{"formula": "an O vacancy with 2 N in place of 2 O beside it near the interface of amorphous Al2O3 on amorphous InGaZnO4", "case": "0.6 Å into the amorphous Al2O3 from interface 1", "xc": "HISS", "remark": "one site in one model; a metastable level in HSE06; involves a charge at which two N have bonded as N2 or its anion; a nearby site is lower; a lower state of another sort isn't counted; the defect moves or rebonds away from this site; includes a wider rearrangement of the stack; an unsure charge correction; the same calculation in HSE06 missed its lab check", "transition level above valence band of amorphous InGaZnO4 (+5/+4) [eV]": 3.26}
{"formula": "O_i at the a-SiO₂/a-InGaZnO₄ interface (model no. 2)", "case": "within the a-InGaZnO₄ film, 4.0 Å away from interface no. 2, (2 In, 1 Zn)-coordinated at net charge +2, (2 In, 1 Zn)-coordinated at net charge -2", "xc": "DFT-HSE06", "remark": "one site in one model; the defect moves or rebonds away from this site; this method missed its lab check", "transition level above valence band of amorphous InGaZnO4 (+1/0) [eV]": 1.19, "transition level below conduction band of amorphous InGaZnO4 (+1/0) [eV]": 1.44, "transition level above valence band of amorphous SiO2 (+1/0) [eV]": 1.92, "transition level below conduction band of amorphous SiO2 (+1/0) [eV]": 5.55}
{"formula": "an O vacancy with added 2 H near the interface of amorphous HfO2 on amorphous InGaZnO4", "case": "2.0 Å into the amorphous InGaZnO4 from interface 2", "xc": "HISS", "remark": "one site in one model; a metastable level in HSE06; the glass itself may hold the carrier; the passivant doesn't stay bonded at the defect; the same calculation in HSE06 missed its lab check", "transition level above valence band of amorphous InGaZnO4 (+3/+2) [eV]": 2.80}